{"compound": "WSi2 on top of N-terminated diamond(100)", "method": "r²SCAN", "interfacial energy per unit area (γ_int) [J/m^2]": 4.52}
{"compound": "YScO3(100)/RuO2(100) interface", "method": "r²SCAN+rVV10", "remark": "an idealized interface; this method failed its lab check", "inverse interface capacitance 1/Ci (ions relaxed) [m²/F]": 0.7, "static EOT adder with relaxed ions [Å]": 0.2}
{"compound": "Ba3Ir on amorphous Al2O3", "method": "r²SCAN", "remark": "a learned potential made the glass", "work function of the separated electrode [eV]": 2.291}
{"compound": "PdSi on AlSb(001)", "method": "r²SCAN", "interfacial energy per unit area (γ_int) [J/m^2]": 0.37}
{"compound": "SrCuAs(0001) grown on Ag3PS4(010)", "method": "r²SCAN+rVV10 with HSE06 band edges", "valence band lineup (film measured from the substrate) [eV]": 2.18, "conduction band lineup (film measured from the substrate) [eV]": 0.41}
{"compound": "Pnma SrZnO2(001) on C2/c Nb2O5(100)", "method": "r²SCAN+rVV10 with HSE06 band edges", "valence band lineup (film measured from the substrate) [eV]": 0.22, "conduction band lineup (film measured from the substrate) [eV]": -0.03}
{"compound": "Nb(110) on top of MgF2(101)", "method": "r²SCAN+rVV10", "interfacial distance [Å]": 1.96}
{"compound": "MoP2(111)/NiSi2(111) interface", "method": "r²SCAN+rVV10", "interfacial work of separation [J/m^2]": 1.86, "minimum atom–atom distance between film and substrate [Å]": 2.23, "work function difference (film minus the substrate) [eV]": 0.20}
{"compound": "TcSi on amorphous Al2O3", "method": "r²SCAN", "remark": "a learned potential made the glass; this method failed a lab check: effective work function on HfO₂", "Φm,eff [eV]": 4.309}
{"compound": "HfSn on top of Si(110)", "method": "r²SCAN", "interfacial energy per unit area (γ_int) [J/m^2]": -0.13}
{"compound": "NiSi2 on top of β-Ga2O3(100)", "method": "r²SCAN with HSE06 band edges", "remark": "this method failed its lab check", "n-type SBH [eV]": 0.39, "p-type SBH [eV]": 3.80}
{"compound": "P63/mmc V2GaC(0001) on P42/nmc ZrO2(001)", "method": "r²SCAN+rVV10", "remark": "this method failed a lab check: work of separation", "interfacial work of separation [J/m^2]": 2.58}
{"compound": "film of Nb5B6(010) on SrSe(100)", "method": "r²SCAN+rVV10 with HSE06 band edges", "remark": "this method failed a lab check: a barrier's change between two metals on one substrate", "n-type SBH [eV]": 0.26, "p-type SBH [eV]": 2.68}
{"compound": "SrHg(100)/ZnGa2Te4(100) interface", "method": "r²SCAN+rVV10", "minimum atom–atom distance between film and substrate [Å]": 3.07, "interface dipole potential [eV]": -1.90}
{"compound": "1L-PtTeSe/1L-PdS2", "method": "r²SCAN+rVV10", "interlayer binding energy [meV Å⁻²]": 16.38, "interlayer distance [Å]": 3.195, "interface dipole energy [eV]": 0.152}
{"compound": "NaF(100) grown on HfSiO4(110)", "method": "r²SCAN+rVV10 with HSE06 band edges", "valence band lineup (film measured from the substrate) [eV]": -0.07, "conduction band lineup (film measured from the substrate) [eV]": 1.47}
{"compound": "Ir3In on amorphous HfO2", "method": "r²SCAN", "remark": "a learned potential made the glass; this method failed a lab check: effective work function on HfO₂", "Φm,eff [eV]": 4.320}
{"compound": "a-HfSiO4 covered by crystalline Cu3Ir, interfacial oxygen 2 nm⁻²", "method": "r²SCAN with HSE06 band edges", "remark": "a learned potential made the glass; doubtful", "p-type SBH [eV]": 3.231}
{"compound": "Al(111)/Bi2Se3(0001) interface", "method": "r²SCAN+rVV10", "remark": "this method failed a lab check: work of separation", "interfacial work of separation [J/m^2]": 0.50}
{"compound": "Pd2Si(0001)/Sb2Te(0001) interface", "method": "r²SCAN+rVV10", "interfacial work of separation [J/m^2]": 1.18, "minimum atom–atom distance between film and substrate [Å]": 2.57, "work function difference (film minus the substrate) [eV]": 0.33}
{"compound": "V solute in hcp Co at 850 K", "method": "r²SCAN", "free energy change per solute atom on segregation from the bulk to grain boundaries [eV]": -0.152, "segregation energy at the most favorable site [eV]": -0.135, "ΔV per solute atom [Å3]": 2.136}
{"compound": "Pd20Te7(10-11)/Nb3B2(100) interface", "method": "r²SCAN+rVV10", "interfacial work of separation [J/m^2]": 3.96, "minimum atom–atom distance between film and substrate [Å]": 2.21, "work function difference (film minus the substrate) [eV]": 0.80}
{"compound": "CaPtO3(110)/ZnTe(110) interface", "method": "r²SCAN+rVV10", "interfacial work of separation [J/m^2]": 1.30, "minimum atom–atom distance between film and substrate [Å]": 1.88, "interface dipole potential [eV]": 0.51}
{"compound": "a-ZrO2 covered by crystalline PtW, interfacial oxygen 7 nm⁻²", "method": "r²SCAN", "remark": "a learned potential made the glass; this method failed its lab check", "Φm,eff [eV]": 5.282}
{"compound": "R-3m NiCl2(0001) on P-3m1 Nd2O2S(0001)", "method": "r²SCAN+rVV10 with HSE06 band edges", "remark": "4f levels left out", "valence band lineup (film measured from the substrate) [eV]": -2.56, "conduction band lineup (film measured from the substrate) [eV]": -2.22}
{"compound": "Ti5Se4(100)/Bi2O2Te(103) interface", "method": "r²SCAN+rVV10", "remark": "this method failed a lab check: work of separation", "interfacial work of separation [J/m^2]": 0.73}
{"compound": "NiP on Ge(001)", "method": "r²SCAN with HSE06 band edges", "remark": "this method failed its lab check", "n-type SBH [eV]": 0.56, "p-type SBH [eV]": 0.09}
{"compound": "hydrogen in an interstitial site at the interface of a CoSi2(001) film on Si(001), the interface having half a plane of Co atoms", "system": "impurity sheet density 1.69×10¹⁴ cm⁻²", "method": "HSE", "remark": "an idealized interface; the same calculation in r2SCAN failed its lab check", "Schottky barrier height for electrons [eV]": 0.73, "SBH for holes [eV]": 0.43}
{"compound": "film of Ti5Si3(10-10) on CdP2(100)", "method": "r²SCAN+rVV10 with HSE06 band edges", "remark": "this method failed a lab check: a barrier's change between two metals on one substrate", "n-type SBH [eV]": 0.78, "p-type SBH [eV]": 1.34}
{"compound": "rhombohedral BaTiO3(11-20) grown on ScAlO3(100)", "method": "r²SCAN+rVV10 with HSE06 band edges", "valence band lineup (film measured from the substrate) [eV]": 0.75, "conduction band lineup (film measured from the substrate) [eV]": -2.11}
{"compound": "WP2 on top of 6H-SiC(0001)", "method": "r²SCAN", "interfacial energy per unit area (γ_int) [J/m^2]": 1.49}
{"compound": "interface of La0.5Bi0.5Ga0.75In0.25O3 with AgTaO3, pseudomorphic on LSAT(001)", "method": "a dielectric-dependent hybrid + SOC", "valence band lineup (first layer measured from the second layer) [eV]": -0.103, "calculated energy gap of the first layer [eV]": 3.984, "calculated energy gap of the second layer [eV]": 3.065}